According to DFT (r2SCAN), PtCoNi2B4 in Pm has a computed band gap of 0.00 eV.